Computed values

Task: estimate the r2SCAN result for the (10-11) facet of Na4CdP2 in R-3m.
Answer: specific surface energy 0.29 J m⁻²

Q: What does r2SCAN give for the (102) facet of Ca2HgZnS4 in I-4?
A: The specific surface energy is 0.47 J m⁻².

Task: estimate the r2SCAN result for the (100) surface of ZrAs in Fm-3m.
Answer: specific surface energy 0.66 J m⁻²

Task: estimate the r2SCAN result for the (011) facet of NbVCo in Amm2.
Answer: specific surface energy 2.67 J m⁻²

Q: What does r2SCAN give for the (110) facet of DyCu4Zn2 in I4/mmm?
A: The specific surface energy is 1.37 J m⁻².

Task: estimate the r2SCAN result for the (211) facet of Bi3In5O12 in Ia-3d.
Answer: specific surface energy 0.92 J m⁻²

Task: estimate the r2SCAN result for the (11-20) surface of ZnAlSbTe in R3m.
Answer: specific surface energy 0.48 J m⁻²

Q: What does r2SCAN give for the (310) facet of La12Ni6Pb in Im-3 (non-spin-polarized)?
A: The specific surface energy is 0.93 J m⁻².

Task: estimate the r2SCAN result for the (112) facet of Ir3Si in I4/mcm.
Answer: specific surface energy 2.72 J m⁻²

Task: estimate the r2SCAN result for the (001) facet of RuCu2Ga7 in P4/mnc.
Answer: specific surface energy 1.12 J m⁻²

Task: estimate the r2SCAN result for the (110) facet of TlAc3O6 in Cmc21.
Answer: specific surface energy 0.77 J m⁻²

Q: What does r2SCAN+rVV10 give for the (130) facet of Bi3SiS6 in Cmc21 (remark: perhaps lowered by a distortion)?
A: The specific surface energy is 0.26 J m⁻².

Q: What does r2SCAN give for the (012) facet of LiCo3Ga4 in Pmmm?
A: The specific surface energy is 1.25 J m⁻².

Task: estimate the r2SCAN result for the (30-32) surface of Fe2Ge in P-62m.
Answer: specific surface energy 1.30 J m⁻²

Q: What does r2SCAN give for the (010) facet of NaInSn2 in P212121?
A: The specific surface energy is 0.52 J m⁻².

Q: What does r2SCAN give for the (100) facet of Y4MgCo in F-43m?
A: The specific surface energy is 1.07 J m⁻².

Task: estimate the r2SCAN result for the (20-1) surface of La4IrO7 in C2/m.
Answer: specific surface energy 0.73 J m⁻²

Task: estimate the r2SCAN+rVV10 result for the (101) surface of LiInTe2 in I-42d.
Answer: specific surface energy 0.45 J m⁻²

Task: estimate the r2SCAN+rVV10 result for the (001) facet of HgCl2 in Pnma.
Answer: specific surface energy 0.23 J m⁻²

Q: What does r2SCAN give for the (311) surface of CdCr2Te4 in Fd-3m?
A: The specific surface energy is 0.53 J m⁻².

Q: What does r2SCAN give for the (20-21) facet of Hf9W4Se in P63/mmc?
A: The specific surface energy is 2.16 J m⁻².

Q: What does r2SCAN give for the (011) surface of Co6Ge2B in Amm2?
A: The specific surface energy is 1.51 J m⁻².

Task: estimate the r2SCAN result for the (2-1-13) facet of Pb2ZrTiO6 in R3.
Answer: specific surface energy 1.00 J m⁻²

Q: What does r2SCAN give for the (10-11) facet of Fe2Co2Ge in R-3m?
A: The specific surface energy is 2.18 J m⁻².

Task: estimate the r2SCAN+rVV10 result for the (100) surface of SbAsTe3 in C2/m.
Answer: specific surface energy 0.21 J m⁻²

Task: estimate the r2SCAN result for the (100) surface of rock-salt YSb in Fm-3m.
Answer: specific surface energy 0.60 J m⁻²

Task: estimate the r2SCAN+rVV10 result for the (100) facet of Al2SnTe in I-42d.
Answer: specific surface energy 0.68 J m⁻²

Q: What does r2SCAN give for the (121) facet of Zr4Ru in I4/m?
A: The specific surface energy is 1.67 J m⁻².

Task: estimate the r2SCAN+rVV10 result for the (110) facet of PrAlSi in I41md.
Answer: specific surface energy 1.37 J m⁻²

Task: estimate the r2SCAN result for the (110) facet of Y3Au3Sb4 in I-43d.
Answer: specific surface energy 0.97 J m⁻²

Q: What does r2SCAN give for the (010) facet of GaGeBr in Cmcm?
A: The specific surface energy is 0.03 J m⁻².

Task: estimate the r2SCAN result for the (102) facet of Zn3BeTe4 in I-42m.
Answer: specific surface energy 0.34 J m⁻²